First-principles data

Ni2Si in P-62m, (10-10) surface, 11.1 Å film by PBEsol -> surface energy γ 2.38 J/m^2
Cd3HgS3Se in Cm, (010) surface, 6.3 Å film by HSE06 -> surface energy γ 0.31 J/m^2
ZnTiZr₄ in P4/mmm, #123, (110)-oriented surface, film 6.5 angstroms in thickness by SG4 (remark: doubtful: it includes the strain energy of another functional's geometry) -> surface energy γ 1.71 J/m^2
Au₂MgCa in P4/mmm, #123, (110)-oriented surface, film 12.1 angstroms in thickness by rVV10 (remark: doubtful: it includes the strain energy of another functional's geometry) -> surface energy γ 0.81 J/m^2